DFT results

The recoil ejection of GaF from the surface of a-InGaZnO4, initially bare, with O swapped for 2 F at 0.9 nm⁻² (kick along the outward normal to the group GaF as a whole with ligands that it shared with its neighbours, which has 3 Ga-O, 1 Ga-F and 1 F-In bonds to the surface and whose Ga lies 1.48 Å below the highest atom, 1.16 nm² cell at 0 K, one trajectory after a recoil of 17.18 eV) was studied in r2SCAN molecular dynamics (remark: a learned potential made the glass), where its angle of its flight from the normal (as the GaFO comes clear) equals 43 degrees, its kinetic energy of its lateral motion (as the GaFO comes clear) equals 0.77 eV, its kinetic energy of its rotation and vibration (as the GaFO comes clear) equals 0.64 eV, its kinetic energy of the slab (as the GaFO comes clear) equals 2.98 eV and its largest displacement in the slab (as the GaFO comes clear) equals 2.83 Å.